* PdRh2S4 in I41/amd, neutral sulfur antisite on the rhodium site, 28-atom supercell, referenced to the pure elements: DFT-HSE06 (remark: doubtful: it includes the strain energy of another functional's geometry) formation energy 2.8 eV
* Al3HfNi4 in R-3m, neutral nickel monovacancy (next to 5 Al, 3 Hf and 6 Ni), 32-atom supercell, referenced to the pure elements: PET-OMat-S (machine-learned potential) formation energy 1.0 eV
* CsB3H8 in Cmcm, neutral H vacancy (site 2 of 3), 72-atom cell, from the pure elements: r2SCAN+rVV10 (remark: doubtful: it includes the strain energy of another functional's geometry) formation energy 1.3 eV
* InGa7PSb7 in Cm, neutral Ga vacancy (site 7 of 7), 32-atom cell, from the pure elements: DFT (LDA) (remark: doubtful: it includes the strain energy of another functional's geometry) formation energy 2.2 eV
* CuSnBi in F-43m, neutral Bi-on-Cu antisite, 24-atom cell, from the pure elements: r2SCAN+rVV10 formation energy 1.6 eV
* Sc4GaC2Bi in P-6m2, neutral Sc vacancy (site 1 of 2), 32-atom cell, from the pure elements: DFT-r2SCAN formation energy 4.8 eV
* PtSe6Ti3 in R-3, neutral titanium monovacancy (site 2 of 2), 30-atom supercell, referenced to the pure elements: PET-OMat-S (machine-learned potential) formation energy 3.2 eV
* Ba2LiO6Pt in Fm-3m, neutral barium monovacancy, 40-atom supercell, referenced to the pure elements: optB88-vdW (remark: doubtful: it includes the strain energy of another functional's geometry) formation energy 9.6 eV
* Cd3Zn3SeTe5 in P3m1, neutral Cd-on-Te antisite (site 5 of 5), 36-atom cell, from the pure elements: DFT-PBEsol formation energy 2.5 eV
* AsGa6P4Sb in Pm, neutral phosphorus monovacancy (site 2 of 4), 24-atom supercell, referenced to the pure elements: PET-MAD-S 1.6+D3(BJ) (machine-learned potential) formation energy 3.5 eV
* Au4Cu3In in C2/m, neutral gold antisite on the indium site, 32-atom supercell, referenced to the pure elements: TM (remark: doubtful: it includes the strain energy of another functional's geometry) formation energy 0.6 eV
* C2Hf4InZn in P-6m2, neutral hafnium monovacancy (site 2 of 2), 32-atom supercell, referenced to the pure elements: BEEF-vdW (remark: doubtful: it includes the strain energy of another functional's geometry) formation energy 4.6 eV
* SiGe in Amm2, neutral Ge vacancy (next to 1 Ge and 3 Si), under +1.5% of biaxial strain in the (10-10) plane, 32-atom cell, Ge-rich: DFT-r2SCAN (remark: doubtful: it includes the strain energy of another functional's geometry) formation energy 3.1 eV
* PdSe4Sn, neutral selenium antisite on the tin site in a sheet, 36-atom supercell, referenced to the pure elements: DFT-r2SCAN formation energy 2.0 eV
* ScTaCr4 in F-43m, neutral Cr vacancy, 24-atom cell, from the pure elements: DFT-PBEsol formation energy 3.6 eV
* Ga2NP in P-4m2, neutral gallium monovacancy (next to 4 P), 32-atom supercell, referenced to the pure elements: DFT-r2SCAN (remark: doubtful) formation energy 3.3 eV
* AgCu2Se4Sn in I-42m, neutral tin antisite on the selenium site, 32-atom supercell, referenced to the pure elements: DFT-PBEsol formation energy 0.8 eV
* H4Na2Pd in I4/mmm, neutral palladium monovacancy, 28-atom supercell, referenced to the pure elements: DFT (LDA) (remark: doubtful: it includes the strain energy of another functional's geometry) formation energy 2.3 eV
* TaW2MoSe8 in Cm, neutral W vacancy (site 1 of 2), 24-atom cell, from the pure elements: r2SCAN+D3(BJ) formation energy 4.8 eV
* Ga2PtRhTi2 in P-6m2, neutral titanium monovacancy, 36-atom supercell, referenced to the pure elements: DFT-PBEsol formation energy 2.4 eV
* K2FeO6I in Fm-3m, neutral O vacancy, 40-atom cell, from the pure elements: DFT-PBEsol (remark: not the ground state) formation energy 0.8 eV
* AlIn2N7Sc4 in Imm2, neutral nitrogen monovacancy (site 1 of 7), 28-atom supercell, referenced to the pure elements: r2SCAN+D3(BJ) formation energy 3.6 eV
* P2Pd7Sc in I4/mmm, neutral phosphorus monovacancy, 30-atom supercell, referenced to the pure elements: MACE-MPA-0 (machine-learned potential) formation energy 1.9 eV
* Cu2HgSe4Si in I-42m, neutral silicon antisite on the copper site, 32-atom supercell, referenced to the pure elements: DFT-HSE06 (remark: doubtful: it includes the strain energy of another functional's geometry) formation energy 3.2 eV
* Al2Ga3N8Sc3 in P-4, neutral interstitial lithium atom, 32-atom supercell, referenced to the pure elements: PET-MAD-S 1.6 (machine-learned potential) formation energy -0.4 eV
* K2Li2O4Pb in C2/m, neutral lithium monovacancy, 27-atom supercell, referenced to the pure elements: DFT-HSE06 (remark: doubtful: it includes the strain energy of another functional's geometry) formation energy 4.3 eV
* As2W in C2/m, neutral arsenic antisite on the tungsten site, supercell size: 36 atoms, chemical potential limit: As-rich: SevenNet-l3i5 (machine-learned potential) formation energy 1.5 eV
* Li2PtF6 in P42/mnm, neutral F vacancy (site 1 of 2), 36-atom cell, from the pure elements: DFT-PBEsol formation energy 3.4 eV
* O3PTl in P21/c, neutral oxygen monovacancy (site 3 of 3), 40-atom supercell, referenced to the pure elements: SevenNet-l3i5 (machine-learned potential) formation energy 3.6 eV
* Al3Ga2In3P8 in Pm, neutral gallium antisite on the aluminum site (site 3 of 3), 32-atom supercell, referenced to the pure elements: BEEF-vdW (remark: doubtful: it includes the strain energy of another functional's geometry) formation energy 0.5 eV
* BrLa5Sn3 in P63/mcm, neutral bromine monovacancy, 36-atom supercell, referenced to the pure elements: DFT-HSE06 (remark: doubtful: it includes the strain energy of another functional's geometry) formation energy 3.4 eV
* F6GaNaSn in P312, neutral fluorine monovacancy, 27-atom supercell, referenced to the pure elements: DFT-r2SCAN formation energy 5.5 eV